MACE-MPA-0 (machine-learned potential) run on NbZrSn₂O₆ (space group R3m, No. 160) finished: elastic constant C44 = 16.03 GPa
PBEsol+D3 run on Si₅C₃ (space group P4̄3m, No. 215), ε_biax = +3% in the (001) plane finished: volume = 13.0 Å³ per atom